{"formula": "Y6AsSe5", "sg": "C2/m", "xc": "HSE06", "remark": "doubtful: it includes the strain energy of another functional's geometry", "enthalpy of formation [eV atom⁻¹]": -1.98}
{"formula": "AuS₄V₂", "sg": "Imm2", "xc": "PBEsol", "enthalpy of formation [eV atom⁻¹]": -0.85}
{"formula": "S₃Sr₄", "sg": "R3̄m", "xc": "MS0", "remark": "doubtful: it includes the strain energy of another functional's geometry", "enthalpy of formation [eV atom⁻¹]": -2.00}
{"formula": "CeMg₄NdSi₄", "sg": "I4/mmm", "xc": "SevenNet-0 (machine-learned potential)", "enthalpy of formation [eV atom⁻¹]": -0.45}
{"formula": "C₅N₃Zr₈", "sg": "R3̄m", "xc": "r2SCAN+SOC", "enthalpy of formation [eV atom⁻¹]": -1.45}
{"formula": "Ca2Y4Ag3", "sg": "Amm2", "xc": "PBEsol", "enthalpy of formation [eV atom⁻¹]": -0.13}
{"formula": "PdPt₂Te₆", "sg": "P3̄1m", "xc": "r2SCAN+SOC", "remark": "doubtful: it includes the strain energy of another functional's geometry", "enthalpy of formation [eV atom⁻¹]": -0.38}
{"formula": "In₃IrLa₃Sn₂", "sg": "P6̄2m", "xc": "PET-OMat-S (machine-learned potential)", "enthalpy of formation [eV atom⁻¹]": -0.70}
{"formula": "LaPt₂TiZn", "sg": "I4̄m2", "xc": "PBEsol", "enthalpy of formation [eV atom⁻¹]": -0.82}
{"formula": "AgBi₂CuIn₂", "sg": "F222", "xc": "BEEF-vdW", "remark": "doubtful: it includes the strain energy of another functional's geometry", "enthalpy of formation [eV atom⁻¹]": 0.10}
{"formula": "C₄Ge₄SiSn₇", "sg": "Cm", "xc": "r²SCAN", "enthalpy of formation [eV atom⁻¹]": 0.50}
{"formula": "Bi₄Pt₂Rh", "sg": "C2/m", "xc": "r2SCAN+D3(BJ)-ATM", "remark": "doubtful: it includes the strain energy of another functional's geometry", "enthalpy of formation [eV atom⁻¹]": -0.26}
{"formula": "Cd2AgInS4", "sg": "Cm", "xc": "PET-MAD-S 1.6 (machine-learned potential)", "enthalpy of formation [eV atom⁻¹]": -0.69}
{"formula": "AsP₃Te₆", "sg": "Cm", "xc": "vdW-DF3-opt1", "enthalpy of formation [eV atom⁻¹]": 0.11}
{"formula": "CdMgSSeTe₂Zn₂", "sg": "P1", "xc": "MACE-MPA-0+D3(BJ) (machine-learned potential)", "enthalpy of formation [eV atom⁻¹]": -0.66}
{"formula": "Cd₂S₄Sn", "sg": "I4̄", "xc": "HSE06", "enthalpy of formation [eV atom⁻¹]": -0.58}
{"formula": "La3Au2Ag3", "sg": "P-62m", "xc": "r²SCAN", "enthalpy of formation [eV atom⁻¹]": -0.54}
{"formula": "Mg₅NiPd₄", "sg": "P4/mmm", "xc": "r²SCAN", "enthalpy of formation [eV atom⁻¹]": -0.59}
{"formula": "BaKMo₆Te₆", "sg": "P6̄", "xc": "PET-OMat-S (machine-learned potential)", "enthalpy of formation [eV atom⁻¹]": -0.57}
{"formula": "CrV2MoN4", "sg": "P3m1", "xc": "r²SCAN", "enthalpy of formation [eV atom⁻¹]": -0.87}
{"formula": "ZrCo2Al", "sg": "Pm-3m", "xc": "PBEsol", "enthalpy of formation [eV atom⁻¹]": -0.43}
{"formula": "Ca₂Cs₃H₈Rb", "sg": "Amm2", "xc": "MACE-MPA-0+D3(BJ) (machine-learned potential)", "enthalpy of formation [eV atom⁻¹]": -0.47}
{"formula": "Au₂NbZr₅", "sg": "P4̄m2", "xc": "MACE-MPA-0 (machine-learned potential)", "enthalpy of formation [eV atom⁻¹]": -0.29}
{"formula": "BHf₄N₄Zr", "sg": "I4/m", "xc": "PBEsol", "enthalpy of formation [eV atom⁻¹]": -1.75}
{"formula": "C₄HfNbTi₂", "sg": "Cm", "xc": "r²SCAN", "enthalpy of formation [eV atom⁻¹]": -0.98}
{"formula": "MgCd7Ga", "sg": "Fmm2", "xc": "r²SCAN", "enthalpy of formation [eV atom⁻¹]": 0.01}
{"formula": "Zr3Ir2PdAl3", "sg": "P-62m", "xc": "LAK", "enthalpy of formation [eV atom⁻¹]": -0.97}
{"formula": "BiHSrZn", "sg": "P3m1", "xc": "PBEsol", "enthalpy of formation [eV atom⁻¹]": -0.53}
{"formula": "Bi₅S₄SbTe₅", "sg": "Cm", "xc": "r2SCAN+D3(BJ)", "enthalpy of formation [eV atom⁻¹]": -0.29}
{"formula": "AuLa₂Ni₂", "sg": "Cmmm", "xc": "HSE06", "remark": "doubtful: it includes the strain energy of another functional's geometry", "enthalpy of formation [eV atom⁻¹]": -0.52}
{"formula": "Ga2AlAsS3", "sg": "Cm", "xc": "rSCAN", "remark": "doubtful: it includes the strain energy of another functional's geometry", "enthalpy of formation [eV atom⁻¹]": -0.81}
{"formula": "CdIn₄Sn₄", "sg": "Cm", "xc": "r²SCAN", "enthalpy of formation [eV atom⁻¹]": 0.11}